Computed values

Q: What does DFT (r2SCAN) give for Co<sub>3</sub>NbTi<sub>2</sub> (Imma, #74)?
A: The electronic density of states near the Fermi level (within about 0.4 eV) is 0.730 states/eV per atom.